Calculated properties

BaAu<sub>2</sub>Ga<sub>2</sub> (space group I4/mmm, tetragonal), Ag<sub>Au</sub> defect, 1 of 10 replaced by HSE06 → average DOS within approximately ±0.4 eV of the Fermi level 0.453 states/eV per atom
Sc<sub>2</sub>VAlO<sub>6</sub> (space group R3, rhombohedral), N<sub>O</sub> defect (site 2 of 2), 16.7% N substitution by PBEsol+SOC → cell spin magnetic moment 0.999 Bohr magnetons, highest spin magnetic moment among all atomic sites 0.943 Bohr magnetons, maximum magnitude of the site-projected orbital moment 0.018 Bohr magnetons
TaMoN<sub>2</sub> (space group P-3m1, trigonal) by r2SCAN → formation energy per atom -0.79 eV/atom
B<sub>4</sub>P<sub>2</sub>AsSb (space group R3m, rhombohedral), V<sub>As</sub><sup>0</sup> defect, 72-atom cell, μ<sub>i</sub> = μ<sub>i</sub>(pure element) by HSE06 (remark: doubtful: it includes the strain energy of another functional's geometry) → E<sub>f</sub> 6.21 eV
monoclinic InSb3SeSTe4 (space group No. 6) by PET-OMAD-S+D3(BJ) (machine-learned potential) → bulk elastic modulus 46 GPa
Heusler HfCu<sub>2</sub>Al by SOGGA → average DOS within approximately ±0.4 eV of the Fermi level 0.297 states/eV per atom
InCrS<sub>3</sub>, atomically thin sheet by r2SCAN → theoretical maximum gap around the Fermi energy 1.585 eV, theoretical highest occupied to lowest unoccupied eigenvalue gap 1.585 eV
Sr<sub>8</sub>Ca (space group I4/mmm, tetragonal), (001) surface plane, thickness t = 5.9 Å by PBEsol → theoretical band gap 0.00 eV
Ti<sub>2</sub>RuB<sub>2</sub> (space group P4/mbm, tetragonal), (100) surface plane, thickness t = 5.8 Å by r2SCAN+rVV10 → theoretical band gap 0.00 eV
Y<sub>2</sub>CBr<sub>2</sub> (space group R-3m, rhombohedral), Si<sub>C</sub> defect, 1 of 7 replaced by r2SCAN+D3(BJ) → theoretical maximum gap around the Fermi energy 0.902 eV, theoretical highest occupied to lowest unoccupied eigenvalue gap 0.902 eV
Ir2Sb2SeS (space group P21) by vdW-DF-cx (remark: doubtful: it includes the strain energy of another functional's geometry) → formation energy per atom -0.49 eV/atom
CaTlBr<sub>3</sub> (space group P2<sub>1</sub>/m, monoclinic), atomically thin sheet, 1L nanosheet by HSE06 → ionization energy 7.02 eV
AgNiTe2 (space group R-3m), neutral Te vacancy, 28-atom cell by r2SCAN → average DOS within approximately ±0.4 eV of the Fermi level 0.516 states/eV per atom
MgZr<sub>2</sub>Pt (space group P4mm, tetragonal) by r2SCAN → a 3.335 Å, c 7.249 Å
La<sub>2</sub>AuCu<sub>2</sub> (space group P4/mbm, tetragonal), Cd<sub>Cu</sub> defect, 1 of 12 replaced by HSE06 (remark: doubtful: it includes the strain energy of another functional's geometry) → substitution energy E<sub>sub</sub> 0.33 eV
Fe2MnGeN (space group I4/mcm), (100) surface, 5.1 Å film by HSE06 (remark: not the ground state) → average DOS within approximately ±0.2 eV of the Fermi level 0.266 states/eV per atom, electron spin polarization in an energy window around E<sub>F</sub> 35.85 %, highest spin magnetic moment among all atomic sites 3.255 Bohr magnetons
Zr3PbO8 (space group I-42m), neutral Zr vacancy (8-fold site), 24-atom cell by r2SCAN+rVV10 → cell spin magnetic moment 4 Bohr magnetons, highest spin magnetic moment among all atomic sites 0.774 Bohr magnetons
iridium monosilicide (space group P2<sub>1</sub>/c, monoclinic) by optPBE-vdW → average DOS within approximately ±0.2 eV of the Fermi level 0.114 states/eV per atom
CrB-type scandium monosilicide, Ru<sub>Si</sub> defect, 1 of 14 replaced by PBEsol → average DOS within approximately ±0.4 eV of the Fermi level 0.596 states/eV per atom
Pt<sub>3</sub>Sn<sub>4</sub> (space group C2/m, monoclinic) by mBEEF (remark: doubtful: it includes the strain energy of another functional's geometry) → formation energy per atom -0.54 eV/atom
Hf5Sn3B4N4 (space group Cm) by PET-OMat-S (machine-learned potential) → Debye temperature Θ<sub>D</sub> from the average sound velocity 342.5 K
Y<sub>5</sub>SiSe<sub>4</sub> (space group I4/m, tetragonal), (100) surface plane, thickness t = 4.5 Å by r2SCAN → average DOS within approximately ±0.2 eV of the Fermi level 0.450 states/eV per atom
Y<sub>6</sub>As<sub>2</sub>Sb<sub>3</sub>Bi (space group P-1, triclinic), Sn<sub>Sb</sub> defect (site 2 of 2), 1 of 12 replaced by r2SCAN → a 4.302 Å, unit cell dimension b 8.656 Å, c 9.644 Å, mean dopant-site bond length (CN = 6) 3.099 Å, per-atom volume change ΔV/V<sub>0</sub> 0.012 %
HfTi<sub>2</sub>N<sub>3</sub> (space group P4/nmm, tetragonal), Ti<sub>Hf</sub><sup>0</sup> defect, supercell size: 48 atoms by MS1 → average DOS within approximately ±0.4 eV of the Fermi level 0.387 states/eV per atom
La2Cu6P3 (space group P-62m), (10-10) surface, 18.5 Å film by PBEsol → average DOS within approximately ±0.2 eV of the Fermi level 0.389 states/eV per atom
K<sub>2</sub>Cd<sub>2</sub>STe<sub>2</sub> (space group C2/m, monoclinic) by LDA (remark: doubtful: it includes the strain energy of another functional's geometry) → formation energy per atom -0.77 eV/atom
La<sub>3</sub>Pt<sub>2</sub>Si<sub>4</sub> (space group C2/m, monoclinic), Pt<sub>Si</sub><sup>0</sup> defect (next to 2 Pt and 1 Si), 27-atom cell, μ<sub>i</sub> = μ<sub>i</sub>(pure element) by PBEsol → E<sub>f</sub> 0.38 eV
Y<sub>2</sub>ScN<sub>3</sub> (space group Immm, orthorhombic) by MS-PBEl → theoretical band gap 0.37 eV
TiPt<sub>2</sub>S<sub>5</sub>Se (space group P3m1, trigonal), As<sub>Se</sub> defect, 1 of 4 replaced by rVV10 → average DOS within approximately ±0.4 eV of the Fermi level 0.179 states/eV per atom
SrTcO<sub>3</sub> (space group C2/m, monoclinic) by BLYP → m<sub>e</sub>* 1.63 m_e
Ta<sub>4</sub>W<sub>2</sub>Mo<sub>3</sub> (space group P-3m1, trigonal), Hf<sub>Ta</sub> defect (next to 7 Mo, 4 Ta and 3 W), 25% Hf substitution by MS1 → average DOS within approximately ±0.4 eV of the Fermi level 0.772 states/eV per atom
ScAgTiS<sub>4</sub> (space group Imma, orthorhombic), Ga<sub>Ti</sub> defect, 1 of 4 replaced by HSE06 → theoretical maximum gap around the Fermi energy 0.762 eV, theoretical highest occupied to lowest unoccupied eigenvalue gap 0.000 eV